At the r2SCAN+rVV10 level, LiCrSe<sub>2</sub>(11-20) surface (P-3m1) (10.9-Å-thick slab) shows an E<sub>vac</sub> − E<sub>CBM</sub> of 5.0 eV.

According to DFT-PBEsol, the (11-20) surface of LiN3 (R-3m) (6.5 Å film) has a VBM depth below vacuum of 6.2 eV.

According to DFT-r2SCAN, the Zr<sub>Lu</sub> defect (site 2 of 3) in lutetium sesquitelluride (R-3) (1 of 12 replaced) has a substitutional energy of 1.7 eV.

According to DFT-PBEsol, ordered Sn<sub>0.25</sub>Ge<sub>0.75</sub>S<sub>1.5</sub>Se<sub>0.25</sub>Te<sub>0.25</sub> (R3m) has a mean atomic volume of 21 Å3/atom.

According to DFT-r2SCAN, Ca6VS4O4 (I4/mmm) has a magnetization M of 0.1 Bohr magnetons per atom.

At the DFT-PBEsol level, InGa<sub>5</sub>N<sub>6</sub>(100) surface (C2) (9.7-Å-thick slab) shows a VBM depth below vacuum of 5.9 eV.

At the DFT-PBEsol level, W<sub>3</sub>Fe<sub>4</sub>Ga (Pmmm) (remark: doubtful) shows an electronic DOS in a window of about ±0.4 eV centered on the Fermi energy of 0.847 states/eV per atom, a spin polarisation near the Fermi level of 37.21 %, a polycrystalline shear modulus in the Voigt-Reuss-Hill approximation of 84.99 GPa, a Young's modulus (Voigt–Reuss–Hill average) of 229.3 GPa, a highest Γ-point phonon frequency of the simulation cell of 277.1 cm-1 and a maximum spin magnetic moment on a single atom of 1.799 μB.

According to HSEsol, the Hg<sub>Zn</sub> defect (site 1 of 5) in MgZn<sub>5</sub>SeTe<sub>5</sub> (P1) (1 of 10 replaced) has a calculated widest gap in the density of states around E<sub>F</sub> of 1.800 eV and a calculated occupied-unoccupied gap of 1.800 eV.

According to SCAN+rVV10, Bi<sub>3</sub>AsSe<sub>3</sub>O<sub>4</sub> (Amm2) (remark: doubtful) has a reciprocal of the direction-averaged inverse hole effective mass of 0.465 m_0.

At the r2SCAN+D4 level, GaB<sub>2</sub>P<sub>2</sub>Sb(11-20) surface (P3m1) (3.6-Å-thick slab) (remark: doubtful: it includes the strain energy of another functional's geometry) shows a surface energy of 0.8 J m⁻².

According to DFT-PBEsol, the Cr<sub>Fe</sub> defect in D019 Fe<sub>3</sub>Sn (P6<sub>3</sub>/mmc) (1 of 18 replaced) has an electronic DOS in a window of about ±0.4 eV centered on the Fermi energy of 0.782 states/eV per atom, a spin polarisation near the Fermi level of -14.81 %, a M<sub>tot</sub> per cell of 37.76 μB and a maximum spin magnetic moment on a single atom of 2.295 μB.

At the LAK level, CdBiAsO<sub>5</sub> (P-1) shows a reciprocal of the direction-averaged inverse hole effective mass of 2.411 m_0.

According to DFT-r2SCAN, TiW<sub>3</sub>N<sub>4</sub>(100) surface (Imm2) (5.7-Å-thick slab) has an electronic DOS in a window of about ±0.2 eV centered on the Fermi energy of 0.616 states/eV per atom.

According to PET-OMat-S (machine-learned potential), Sr<sub>2</sub>AlGeAs (P2<sub>1</sub>/m) has a polycrystalline shear modulus in the Voigt-Reuss-Hill approximation of 16.68 GPa, a Young's modulus (Voigt–Reuss–Hill average) of 42.61 GPa, a polycrystalline Poisson's ratio ν (Hill average) of 0.278, a polycrystalline longitudinal sound velocity of 3.752 km/s, a transverse acoustic velocity v<sub>T</sub> in polycrystalline form of 2.082 km/s and a θ<sub>D</sub> from elastic constants of 221.7 K.

According to DFT-r2SCAN, the Sc<sub>Y</sub> defect (6-fold site) in Y<sub>7</sub>FeI<sub>12</sub> (R-3) (1 of 14 replaced) has a unit cell dimension a of 15.58 Å, a unit-cell parameter c of 10.69 Å, an average nearest-neighbor distance at the 6-coordinate dopant site of 2.975 Å and a change in cell volume per atom of -1.085 %.

According to DFT-PBEsol, Sc<sub>4</sub>SnSe<sub>3</sub> (Cmmm) has an electronic DOS in a window of about ±0.4 eV centered on the Fermi energy of 0.467 states/eV per atom.

According to DFT-r2SCAN, the neutral V<sub>Fr</sub> defect in FrK<sub>2</sub>NbO<sub>4</sub> (I-42m) (32-atom supercell, referenced to the pure elements) has an E<sub>f</sub> of 4.5 eV.

At the DFT-PBEsol level, the neutral V<sub>Mg</sub> defect (next to 2 Cu and 10 Mg) in Mg<sub>14</sub>NbCu (P-6m2) (48-atom supercell, referenced to the pure elements) shows an E<sub>f</sub> of 0.7 eV.

According to MS1, Mg<sub>2</sub>BiN (R-3m) (remark: doubtful: it includes the strain energy of another functional's geometry) has a formation energy from the elements of -0.6 eV atom⁻¹.

According to MACE-MPA-0 (machine-learned potential), HfZrRuRh (F-43m) has a mean atomic volume of 18 Å3/atom.

At the SOGGA level, ordered Ge<sub>0.875</sub>Si<sub>0.125</sub> (Pm) shows a calculated occupied-unoccupied gap of 0.000 eV.

According to DFT (LDA), VPd<sub>2</sub>Cu(110) surface (P4/mmm) (9.6-Å-thick slab) has an electronic DOS in a window of about ±0.2 eV centered on the Fermi energy of 0.831 states/eV per atom.

According to DFT-r2SCAN, MgPd<sub>3</sub>P(010) surface (P2<sub>1</sub>/m) (7.8-Å-thick slab) has a surface energy of 1.1 J m⁻².

According to DFT-r2SCAN, NiPS(010) surface (Pca2<sub>1</sub>) (11.0-Å-thick slab) has a surface energy of 0.3 J m⁻².